First-principles data

When Al3NSb2 (P3m1) is calculated with DFT (PBE), the average volume per atom is 23.0 Å³/atom. When CoO6Pb2W (C2/m) is calculated with PBE+U, the highest spin moment of any atom is 2.740 μ_B. We ran rVV10 on FeS2Se2V (P-6m2) (in the FeTaS2Se2 lattice) and found that its ⟨d_NN⟩ is 2.433 Å and its ⟨d⟩ from the V site to its 6 NNs is 2.424 Å. We ran WC on AgMo6Pt (Pm-3) and found that its computed E_g is 0.00 eV. When Al3Ga5N8 (Pmm2) is calculated with rev-vdW-DF2, the formation energy is -0.55 eV/atom. We ran DFT (PBE) on Al5N6Y (P3m1) (under biaxial strain of +1.5% in the (11-20) plane) and found that its average electron effective mass is 0.35 m_e. Measurements on unstrained F2Ni (tetragonal, P42/mnm) find an ordered moment of 2 μB (for Ni, 23 K). When rutile F2Ni (P42/mnm) (+1.6% axial strain in the [110] direction) is calculated with DFT (PBEsol), the highest spin moment of any atom is 1.615 μ_B, the total energy per atom referenced to zero strain is 1.293 meV per atom and the stress along the uniaxial loading direction (positive for tension) is 2.826 GPa. We ran DFT (r2SCAN) on CrNaS4Te (P2/m) and found that its computed E_g is 0.95 eV. When BiSbSeTe2 (C2/m) (C2/m site ordering, fraction of unlike pairs = 67%) is calculated with PET-OMat-S+D3(BJ) (machine-learned potential), the energy difference ΔE with respect to the C2/m arrangement having 56% dissimilar-atom pairs is 0.923 meV per atom. We ran DFT (PBE) on As2MgSi (Pna21) and found that its bulk elastic modulus is 58 GPa. When MgInAlO4 (Imma) is calculated with DFT (PBE), the average electron effective mass is 0.30 m_e. We ran SCAN on Co2GeSi (P4/mmm) and found that its net spin moment is 0.38 μ_B/atom. We ran PET-OMat-S (machine-learned potential) on C2NbTa (P-6m2) (at 5 GPa, starting from the P3m1 structure) and found that its enthalpy difference with respect to the P-6m2 structure is 0.000 meV per atom. When AuCo3 (Pm-3m) is calculated with EAM (force field), the average volume per atom is 12.6 Å³/atom. When WCoGe (P3112) is calculated with LAK, the computed E_g is 0.00 eV. When N4NbTi3 (Cmmm) is calculated with DFT (PBEsol), the lowest optical phonon frequency at Γ (imaginary shown as negative) is 160.8 cm-1. We ran SevenNet-0+D3(BJ) (machine-learned potential) on HfO8Si2Zr (C222) and found that its formation energy is -2.91 eV/atom. We ran DFT (LDA) on Al7InN4P4 (Cm) (+3% equibiaxial strain in (010), other strain components zero) and found that its total energy per atom referenced to zero strain is 24.27 meV per atom and its average in-plane normal stress (+ tensile, − compressive) is 8.168 GPa. When Pt2Al3 (P-3m1) is calculated with DFT (PBE), the ρ × λ parallel to the c axis is 27.70 10⁻¹⁶ Ω m². When AsIn6Sb5 (Cm) is calculated with MACE-MPA-0 (machine-learned potential), the lowest optical phonon frequency at Γ (imaginary shown as negative) is 35.27 cm-1. We ran DFT (LDA) on WCoCuAl (Pmm2) and found that its average volume per atom is 12.2 Å³/atom. When Mg4CdZnO6 (P2/m) is calculated with DFT (PBEsol) (remark: without LO-TO splitting), the ω_max(Γ) is 608 cm-1. When Nb2O8TlV (C2/c) is calculated with DFT (r2SCAN), the net spin moment is 0.00 μ_B/atom. When NbCo2 (Fd-3m) (-1% biaxial strain in the (111) plane) is calculated with DFT (PBEsol), the density of states within about 0.2 eV of the Fermi energy is 1.522 states/eV per atom, the total energy per atom referenced to zero strain is 4.110 meV per atom and the average in-plane normal stress (+ tensile, − compressive) is -5.258 GPa.